Computed values

- gaseous W(SiH3O)2Cl2: PW6B95-D3(BJ)//ωB97X-D3(BJ) (remark: strong spin-orbit coupling is left out) ΔE_ST (singlet minus triplet) 3.8 kJ mol⁻¹
- gaseous Co(NH2)(CO)2: r2SCAN-D4//ωB97X-D3(BJ) (remark: the singlet is spin-contaminated, so the true gap may be twice this; a ground state's spin is unsure) ΔE_ST (singlet minus triplet) -3.6 kJ mol⁻¹